Be on Ga's site next to Fe on Ga's site in wurtzite GaN [P63mc] (charge 0, spin 3, about C1 symmetry) was studied in HSE06 (remark: a state with opposed spins is lower; not HSE06's ground state), where its net spin on all the Be atoms equals 0.02 electrons, its net spin on all the Fe atoms equals 4.14 electrons, its net spin on all the Ga atoms equals 0.09 electrons and its net spin on all the N atoms equals 1.75 electrons.
Within HSE06, a Mg–Be defect pair (Mg_C–Be_C) in C [Fd-3m, #227] (charge state +1, total spin 1/2, point group approx. Cs) is found to have a net spin on all the Be atoms of 0.00 electrons, a net spin on all the C atoms of 0.94 electrons and a net spin on all the Mg atoms of 0.05 electrons.